DFT results

| crystal | space group | case | theory | remark | result |
|---|---|---|---|---|---|
| B11 TiAg | No. 129 | Fe at the Ag position (Fe_Ag), 1/16 substitution | r²SCAN+rVV10 | - | D(E) averaged from about 0.4 eV below to about 0.4 eV above E_F 0.521 states/eV per atom; DOS spin polarization near E_F -9.35 %; total spin magnetic moment of the cell 2.239 μ_B; largest on-site spin moment 2.951 μ_B |
| ordered ScPtGa₁.₅Al₀.₅ | No. 8 | - | r2SCAN | - | a-axis length 9.761 Å; b-axis length 4.203 Å; cell parameter along the c axis 6.608 Å; ρ 8.773 g/cc; mean nearest-neighbour distance 2.602 Å; conventional-cell β 90.30 ° |
| AlAsSe₃ | No. 12 | - | vdW-DF-C09 | - | theoretical width of the largest electronic gap close to E_F 0.726 eV; theoretical HOMO-LUMO gap 0.726 eV |
| TiPdNiGa(110) slab | No. 216 | 6.4 Å thin film | r2SCAN | - | γ_surf 1.6 J/m2 |
| K3GaH6 | Fm-3m | - | HSE12s | - | average volume per atom 15 Å^3/atom |
| Ag14SnGe | Amm2 | neutral O interstitial, 32-atom cell, from the pure elements | LDA | doubtful: it includes the strain energy of another functional's geometry | E_form -1.2 eV |
| ordered InP₀.₂₅As₀.₂₅Sb₀.₅ | No. 121 | - | HISS | - | theoretical width of the largest electronic gap close to E_F 0.607 eV; theoretical HOMO-LUMO gap 0.607 eV |
| ordered Sn₀.₁₂₅Si₀.₃₇₅Ge₀.₅ | No. 6 | - | r2SCAN | - | theoretical width of the largest electronic gap close to E_F 0.351 eV; theoretical HOMO-LUMO gap 0.351 eV |